Simulation summary

compound, symmetry, method, states at the Fermi level per eV per atom of its element (Te 5s), states at the Fermi level per eV per atom of its element (Te 5p)
La8Ge3SbTe4, R-3m, r²SCAN+rVV10, 0.001, 0.039